Calculated properties

Calculations on Cu₃Co [Pmm2, orthorhombic] with PET-OMat-S (machine-learned potential) yield a formation energy from the elements of 0.1 eV/atom.
Calculations on strontiofluorite (SrF₂) (+2% isotropic strain within the (110) plane) with HSE06@PBE yield a calculated band-gap energy of 8.9 eV.